Calculated properties

Calculations on a free-standing (-111) film of 6 cation layers cut from monoclinic (P21/c) HfO2 (bare, doped with 1 La for Hf and 1 interstitial H per 44 Å² cell, dopants in the outermost cation layer) with one-shot HSE06 on r2SCAN+rVV10 orbitals and geometries (remark: the same calculation in r2SCAN+rVV10 missed its lab check) yield an energy of segregation from the slab's innermost layers (negative when energetically favourable) of -2.975 eV per La.
With ωB97M-V//PBE0-D3(BJ), we obtain for the gas-phase reaction Al(N(CH3)2)Br2 → AlBr2 + N(CH3)2 (remark: not checked against measurements) a molar enthalpy of reaction at 298 K of 387.0 kJ/mol.
With r2SCAN+rVV10, we obtain for the etch reaction AlF3(s) + NH3(g) → AlF2(NH2)(g) + HF(g) of AlF3 bulk (R-3c) an overall reaction energy per atom removed of 4.29 eV.
Calculations on the reaction AlH3(N(CH3)3)* → AlH2(N(CH3)3)* + H* on Al-terminated γ-TiAl(110) with RPBE//rev-vdW-DF2 (remark: this method puts whole depositions too far uphill) yield a reaction energy at infinite separation of the adsorbed species of -0.29 eV.
Calculations on an O vacancy in amorphous Ga-Zn oxide (Ga:Zn = 5:1) (mean over sites) with HISS (remark: a learned potential made the glass; not checked against measurements) yield a trap depth Ec − Et (0/2+) of 0.87 eV, an energy of the conduction band minimum relative to the (+2/0) transition level, after any downhill hop at each charge of 0.77 eV and a thermodynamic +2/0 transition level measured down from the CBM, both charges on a single site of 1.05 eV.
Calculations on SiH2I2 adsorbed on Si-terminated ZrSi2(021) (axes c < a < b) with detailed balance with unit sticking on rev-vdW-DF2 (remark: this method missed its lab check on binding energies; some starts fell apart, so it may be short-lived) yield a log10 k_des (s⁻¹) at 200 °C of 9.9, a log10 k_des (s⁻¹) at 300 °C of 11.0 and a log10 k_des (s⁻¹) at 400 °C of 11.8.
With PBEsol ΔSCF on r2SCAN+rVV10 geometries, we obtain for a C atom (in C8H13Pt; bonded to 3 H and Pt) of reacted Pt(MeCp)Me3 (split into C8H13Pt (on W) and CH3 (on W)) on bare W(110) (coverage 0.88 per nm²) (remark: not checked against measurements; other products may be lower) a C 1s core-electron binding energy shift ΔCEBE relative to C with 3 H and Pt as bonded neighbours in Pt(MeCp)Me3 vapour, after adding the work function of the surface without the adsorbate of -1.05 eV.
With PBEsol on rescaled r2SCAN geometries, we obtain for an isolated [100] nanowire with a diameter of 1.06 nm, made of tetragonal MoSi2 (I4/mmm, No. 139) (21 atoms per repeat, as Mo7Si14) (remark: functionals differ widely on its moments; its moments gain little, and may vanish with more k-points) a highest atom-resolved magnetic moment of 0.00 μ_B.
With RPBE//r2SCAN+rVV10, we obtain for the reaction N-H* + SiMe3(NMe2) → N-SiMe3* + HNMe2 (first ligand exchange) on SiO2(101) (α-cristobalite, 4.9 NH2/nm²) (1.63 nm² cell) (remark: r2SCAN+rVV10 missed its lab check on barriers; the surface is metastable, as it has a lower form) a transition-state energy relative to the adsorbed state of 1.50 eV, an energy of the transition state above the separated reactants of 1.75 eV, an activation energy of the reverse reaction starting from the adsorbed products of 1.61 eV and an effective energy barrier including the desorption step (largest climb from any state to any later state) of 1.75 eV.
Calculations on NaCl-type Al0.67Sc0.33N with titanium substituting for 2.08% of the cations and carbon for 2.08% of the anions (stress-free, one quasi-random Al31Sc16TiCN47 cell) with r2SCAN+rVV10 yield an effective coordination number of Al of 5.8, an average bond length of Al of 2.071 Å, an effective coordination number of Sc of 5.9, an average bond length of Sc of 2.164 Å, an effective coordination number of Ti of 5.7 and an average bond length of Ti of 2.082 Å.
Calculations on an O atom (bonded to 2 O) of intact adsorbed O3 on Ir(111) surface with a 1/4 ML (2×2) oxygen overlayer in fcc hollow sites (coverage 0.98 per nm²) with RPBE ΔSCF on r2SCAN+rVV10 geometries (remark: at best metastable, as a reacted form is lower) yield an O 1s core-electron binding energy (CEBE) from EF on a scale anchored to one measured line of 532.65 eV.
Calculations on vacancy-mediated fluorine diffusion on the oxygen sublattice in monoclinic HfO2 (path: the lowest for long-range travel within one plane, charge +1) with r2SCAN (remark: not checked against measurements) yield a migration energy barrier of 2.93 eV.
With HSE06 + transition-state theory with r2SCAN prefactors, we obtain for O-vacancy defect in low-density a-InGaZnO4 (5.24 g cm⁻³) (168-atom sample no. 6) (remark: a learned potential made the glass; not checked against measurements; corrected for the glass's own relaxation) an Ea of defect diffusion in charge state +2, 100–400 °C of 1.79 eV and a log D0 (base 10, D0 in cm²/s) from the Arrhenius relation D = D0 exp(-Ea/kT), q = +2, 100 to 400 °C of -0.3.
Calculations on Y,Nb-codoped polar orthorhombic HfO2 (Pca2₁) with 6.25% Y and 6.25% Nb on the cation sites ((001) film at -2% biaxial strain, one quasi-random Hf28Y2Nb2O64 cell, single domain, axis 1 the long one and 3 along the polarization as counted from fluorite) with LDA (remark: not checked against measurements) yield an elastic constant C44 of 95 GPa, an elastic constant C55 of 107 GPa and an elastic constant C66 of 156 GPa.
With B3LYP-D4/C-PCM, we obtain for the aqueous cleavage of the Si-O bond of SiF3-OSiH3 (a cluster model of SiO2) by water (helped by ethylenediamine) (3 further explicit waters, etchant at 1 mol/L, associative path) (remark: this method missed its lab check; another path, with a much lower barrier, may be taken instead) a free energy difference at 25 °C between the two points that fix the ωB97M-V barrier (upper minus lower) of 52.5 kJ/mol.
Calculations on an isolated Ca⁰–Lu⁰ atom pair (lowest electronic state found, head-on collision, by centre-of-mass energy) with scalar-relativistic Hartree-Fock (remark: not checked against measurements) yield an apsis of the collision at 1 eV of 2.539 Å, an apsis of the collision at 3 eV of 2.221 Å, an apsis of the collision at 10 eV of 1.796 Å, an apsis of the collision at 30 eV of 1.443 Å, an apsis of the collision at 100 eV of 1.098 Å and an apsis of the collision at 300 eV of 0.839 Å.
With ωB97M-V/SMD//B3LYP-D4 with 12 explicit outer waters and a learned potential's vibrations, we obtain for the aqueous conversion of [Ga(NH3)3(OH)(H2O)2]²⁺ (octahedral, singlet) to [Ga(NH3)3(OH)]²⁺ (tetrahedral, singlet) (balanced by liquid water) (remark: not checked against measurements; unsure by about 10 kJ/mol) a standard Gibbs energy change at 25 °C of 50.0 kJ/mol.
Calculations on Cu(P(CH3)3) adsorbed on Al-terminated θ-CuAl2(001) precovered with 10.9 Al per nm² (1.46 nm² cell) with RPBE//rev-vdW-DF2 (remark: the same calculation in rev-vdW-DF2 missed its lab check on clean surfaces) yield an energy of formation from Cu(s), CH4(g), PH3(g) and H2(g) of 0.73 eV and a coverage-induced change in adsorption energy from the clean surface (positive if weaker) of -0.12 eV.
With HSE06, we obtain for W on Si's site in 3C-SiC (F-43m) a 300 K emission peak width (FWHM) for capture of a VBM hole by the +1 charge state of 0.43 eV.
With ωB97X-D3(BJ), we obtain for the reaction TiCl4(g) + SiH2Cl2(g) → Ti(SiHCl2)Cl3(g) + HCl(g) a length of the reacting Ti–Cl bond in the first reactant of 2.16 Å, a MBO(Ti–Cl) for the reacting bond in the first reactant of 1.20, a Hirshfeld charge of Ti in the first reactant of 0.42 e, a d(H–Si) of the reacting bond in the second reactant of 1.47 Å and a H-Si Mayer BO (reacting bond, reactant 2) of 0.94.
With r2SCAN-D4//ωB97X-D3(BJ), we obtain for the gas-phase dissociation SbEt3 → SbEt2 + C2H5 (remark: not checked against measurements) a bond dissociation energy at 0 K of 2.12 eV.
With ωB97M-V//ωB97X-D3(BJ), we obtain for gaseous SnF3Br (name: bromotrifluorotin) a proportion of Sn 5s character in the extra electron's orbital in the optimised anion structure of 39 %, a proportion of Br 4p character in the extra electron's orbital in the optimised anion structure of 27 %, a proportion of F 2p character in the extra electron's orbital in the optimised anion structure of 17 %, a proportion of Sn 5p character in the extra electron's orbital in the optimised anion structure of 12 % and an rms radius of the anion orbital holding the extra electron after geometry relaxation of 2.1 Å.
Calculations on the reaction BH3(g) → BH2* + H* (dissociative adsorption) at the two atoms of one dimer (bare Si and bare Si) on clean Si(001)-2×1 with a single Ga atom immediately beneath the site (2.36 nm² cell) with RPBE//r2SCAN+rVV10 (remark: r2SCAN+rVV10 missed its lab check on barriers) yield a transition-state energy relative to the adsorbed state of 0.10 eV, an energy of the transition state above the separated reactants of -1.55 eV and a backward reaction barrier of 0.03 eV.
With PBEsol ΔSCF on r2SCAN+rVV10 geometries, we obtain for a C atom (in C8H10O2Ru; bonded to O and Ru; one of 2 alike) of the adsorbed product of the step Ru(dmbd)(CO)3 → Ru(dmbd)(CO)2* + CO* (dmbd = 2,3-dimethylbutadiene) on adsorbate-free Al (111) facet (coverage 0.91 per nm²) (remark: not checked against measurements; the product may have lower forms) a C 1s core-level shift (CLS), vacuum-referenced by adding the adsorbate-free surface's work function, from the C with bonded neighbors O and Ru in gaseous Ru(dmbd)(CO)3 of -2.26 eV.
With ωB97M-V//ωB97X-D3(BJ), we obtain for bond cleavage in gaseous MgCl(OH)⁻ yielding Mg(OH)⁻ and a neutral Cl atom (remark: not checked against measurements) a dissociation energy D_0 of 4.25 eV.
Calculations on Ca-Ti co-doped wurtzite Al0.67Sc0.33N with 4.17% Ca and 4.17% Ti on the cation sites (stress-free, one quasi-random Al28Sc16Ti2Ca2N48 cell) with LDA (remark: not checked against measurements) yield an a-axis lattice parameter of 3.287 Å and a lattice parameter c of 4.912 Å.
Calculations on an isolated B⁰–Cs⁰ atom pair (lowest electronic state found, head-on collision, by centre-of-mass energy) with scalar-relativistic LDA (remark: not checked against measurements; the basis may hold a barely bound electron too tightly) yield an apsis of the collision at 1000 eV of 0.4144 Å.
With r2SCAN+rVV10, we obtain for one Nb atom on suspended single-layer 1H-WSe2 containing one W vacancy (at its deepest site) a signed height from the midplane of the layer, positive above of 0.00 Å, a Bader charge on the Nb atom of 1.50 e, a shortest Nb-Se distance of 2.57 Å and a shortest Nb-W distance of 3.29 Å.
Calculations on the gas-phase dissociative electron attachment e⁻ + InFBr → InF + Br⁻ with ωB97M-V//ωB97X-D3(BJ) (remark: not checked against measurements) yield a thermodynamic energy threshold E_thr at 0 K of -2.03 eV.
With r2SCAN+rVV10, we obtain for a C atom (in CH3; bonded to 3 H, and to Al of the surface) of reacted AlHMe2 (split into CH3Al (on O), H (on Al) and CH3 (on Al)) on bare, unpassivated (0001) surface of the α polymorph of Al2O3 (coverage 0.73 per nm²) (remark: other products may be lower) a minimum C–H bond length of 1.09 Å, a longest C–H bond length of 1.10 Å, an interatomic distance of the C-Al bond (adsorbate to substrate) of 1.95 Å and a vertical distance above the highest heavy atom of the adsorbate-free surface of 2.5 Å.
Calculations on H3O⁺-assisted hydrolysis of GeCl3–OGeH3 (a cluster mimicking GeO2) at the Ge–O bond in water (3 further explicit waters, etchant at 1 mol/L, associative path) with r2SCAN-D4/SMD//B3LYP-D4 (remark: this method missed its lab check) yield a product-complex free energy at 25 °C, referenced to the free reactants of 39.6 kJ/mol.
With PBEsol, we obtain for Si-doped t-HfO2 (P42/nmc) at 12.5% of cation sites, with dopants filling successive neighbouring cation planes perpendicular to the polar-phase b axis (stress-free, Hf28Si4O64 cell) (remark: the same calculation in r2SCAN+rVV10 missed its lab check) a direction-averaged clamped-strain static permittivity of 31.2, a smallest principal value of εr^S (static) of 25.0, an intermediate principal clamped static permittivity ε^S of 31.6 and a largest eigenvalue of the static dielectric tensor at fixed strain of 37.0.